1. bixbyite yttria, Bi-on-Y substitution, charge -3, spin 1/2, on the Y site with 6 O at a mean 2.28 Å, about C1 symmetry, nucleus: O with 4 Y at 2.23 to 2.33 Å, 3.49 Å from the atom with the most spin: PBEsol on HSE06 geometries (remark: this charge is never the stable one) isotropic ¹⁷O hyperfine coupling a -11.6 MHz, axial ¹⁷O hyperfine coupling b (A∥ = a + 2b) -3.15 MHz, quadrupole coupling eQVzz/h of ¹⁷O -1.18 MHz, net spin on the atom (in its Voronoi cell) 0.037 electrons
2. non-crystalline In-Ga oxide of metal composition In:Ga = 2:1, O atom (bonded to 2 In and 2 Ga; 3.95 Å from the defect) at interstitial H (charge +1; as a hydroxyl; nearest metals In at 2.4 Å, In at 2.4 Å, In at 2.7 Å, Ga at 2.7 Å and Ga at 2.9 Å): r2SCAN (remark: such values missed their lab check; a learned potential made the glass) quadrupole coupling C_Q of ¹⁷O 3.03 MHz, field-gradient asymmetry η 0.36
3. diamond cubic silicon, pair made of an O interstitial and a F interstitial, spin-polarized, total moment 1 μB at charge state 0 and 0 μB at charge state -1, not the lowest-energy structure but a metastable one at charge state -1: r2SCAN (remark: one charge is never the lowest (negative U); one charge would lose its carrier to a band) mass-weighted displacement ΔQ between the charge states (0/-1) 1.39 amu^½ Å, largest displacement of an atom between the charge states (0/-1) 0.24 Å
4. the reaction SiH4* + F* → SiH3* + HF* on Si-terminated IrSi(011) (axes b < a < c) precovered with 5.1 F per nm², 1.57 nm² cell: r2SCAN+rVV10//rev-vdW-DF2 (remark: the same calculation in rev-vdW-DF2 missed its lab check on clean surfaces' barriers; the barrier may be too high, as the path starts above the reactants' lowest state; DFT didn't follow the whole path) reverse activation barrier from the separately adsorbed products 2.30 eV
5. Y_Mo with adjacent adsorbed H in monolayer 2H-MoS₂ without substrate: HSE06 (remark: an unsure charge correction; such values missed their lab check) transition level above valence band (-1/-2) 2.04 eV, transition level below conduction band (-1/-2) 0.18 eV, transition level relative to the vacuum level (-1/-2) -4.33 eV
6. non-crystalline In-Ga oxide of metal composition In:Ga = 1:1, In atom (bonded to 6 O; 3.55 Å from the defect) at interstitial H (charge +1; as a hydroxyl; nearest metals In at 2.7 Å, In at 2.7 Å, In at 2.8 Å, Ga at 3.0 Å and Ga at 3.4 Å): r2SCAN (remark: not checked against measurements; a learned potential made the glass; without the cell's charged background, about 0.2 eV higher per unit of positive charge; with the core hole its sign may differ) initial-state In 1s binding-energy shift (relative to its element's mean in the defect-free film) 0.34 eV, initial-state In 1s binding-energy shift (relative to the same atom without the defect) 0.14 eV
7. O_i in a-Ga-Zn-O (Ga:Zn = 1:1): DD-PBE0 (remark: a learned potential made the glass; not checked against measurements, and a related check on crystals missed) standard deviation over sites of the transition level (0/-2) 0.20 eV, standard deviation over sites of the transition level above valence band (0/-2) 0.22 eV
8. molybdenum disilicide (MoSi₂) in I4/mmm, tetragonal, brittle cleavage on a (001) plane containing an interstitial oxygen layer, C11b structure, 2.44 O per nm² or 1 per 4 primitive cells of the plane, charge-neutral cell, cleaved between atomic planes 1.33 Å apart, Si-terminated on both sides: r2SCAN (remark: not checked against measurements) change in the rigid work of separation per O atom (from the pure crystal's) -2.25 eV, peak traction (in rigid separation) 29.8 GPa, relative change in the peak traction (from the pure crystal's) -15.6 %
9. non-crystalline In-Ga oxide of metal composition In:Ga = 1:2, Ga atom (bonded to 4 O; 3.85 Å from the defect) at interstitial H (charge -1; as H on metal; nearest metals Ga at 1.7 Å, Ga at 1.9 Å, In at 3.3 Å, Ga at 3.4 Å and Ga at 3.4 Å): r2SCAN (remark: not checked against measurements; a learned potential made the glass; usually not the lowest form at this charge; without the cell's charged background, about 0.2 eV higher per unit of positive charge; with the core hole its sign may differ) initial-state Ga 1s binding-energy shift (relative to its element's mean in the defect-free film) -0.07 eV, initial-state Ga 1s binding-energy shift (relative to the same atom without the defect) 0.01 eV
10. diamond-cubic germanium, pair made of P on a lattice site and Bi on a lattice site, spin magnetic moments of 0 and 1 μB in charge states +2 and +1, respectively: HSE06 (remark: one charge is never the lowest (negative U); the pair isn't bound at some charges) mass-weighted displacement ΔQ between the charge states (+2/+1) 2.96 amu^½ Å, largest displacement of an atom between the charge states (+2/+1) 0.25 Å
11. 4H-silicon carbide, pair made of a H interstitial and a Ti-on-Si substitution, 4H polytype, charge 0, spin 1/2, on the quasi-cubic site of Si, about Cs symmetry, nucleus: C with 3 Si at 1.84 Å and 1 Ti at 2.09 Å, 2.09 Å from the atom with the most spin: HSE06 (remark: this charge is never the stable one) principal ¹³C hyperfine value (smallest in size) -4.67 MHz, principal ¹³C hyperfine value (middle in size) -10.8 MHz, principal ¹³C hyperfine value (largest in size) -13.2 MHz, core-polarization part of the isotropic ¹³C hyperfine coupling -1.11 MHz
12. disilicon dinitride oxide (Si₂N₂O) in Cmc2₁, orthorhombic, Co-on-Si substitution, charge 0, spin 5/2, about C1 symmetry, nucleus: N with 2 Si at 1.70 to 1.71 Å and 1 Co at 1.83 Å, 1.83 Å from the atom with the most spin: r2SCAN on HSE06 geometries quadrupole coupling eQVzz/h of ¹⁴N -0.58 MHz, net spin on the atom (in its Voronoi cell) 0.388 electrons
13. InGaZnO4 in P2/m, N on O's site next to interstitial H, with its cations ordered, on the O site with 2 Ga + 2 Zn neighbours at a mean 2.03 Å, net spin 1 μB at charge +1 and 0 μB at charge 0, in a metastable form at charge +1: HSE06 (remark: one charge is never the lowest (negative U); the pair isn't bound at some charges; such values missed their lab check) effective phonon energy (charge +1, along the +1/0 configuration coordinate) 30 meV, relaxation energy (charge 0, from the geometry of charge +1) 0.76 eV, Huang Rhys factor (charge 0, from the geometry of charge +1) 18, effective phonon energy (charge 0, along the +1/0 configuration coordinate) 34 meV, emission width at 0 K (electron capture at charge +1) 0.46 eV
14. wurtzite AlN in P63mc, Ga on Al's site next to a vacancy of N, net spin 1 μB at charge +2 and 0 μB at charge +1: HSE06 (remark: such energies were too low in their lab check) vertical emission energy if radiative (electron capture at charge +2) 3.54 eV, vertical photoionization energy (hole release from charge +2) 2.05 eV
15. non-crystalline Ga-Zn oxide of metal composition Ga:Zn = 1:5, Ga atom (bonded to 5 O; 3.94 Å from the defect) at interstitial H (charge -1; as a hydroxyl; nearest metals Zn at 2.5 Å, Zn at 2.5 Å, Zn at 3.3 Å, Zn at 3.4 Å and Zn at 3.6 Å): LAK on r2SCAN geometries (remark: such values missed their lab check; a learned potential made the glass; it may ionize in a larger cell; metals trap two of the electrons, and in HSE06 such forms are almost never as stable as charge +1) quadrupole coupling C_Q of ⁷¹Ga 8.7 MHz
16. the reaction N2H4* → 2 NH2* on Ru(0001) precovered with 1.3 dmpd per nm², 1.59 nm² cell, dmpd: 2,4-dimethylpentadienyl: optB88-vdW//rev-vdW-DF2 (remark: the same calculation in rev-vdW-DF2 missed its lab check on clean surfaces' barriers; the clean surface's cell may differ in width) energy of the transition state less that on the clean surface, both relative to the gas 0.28 eV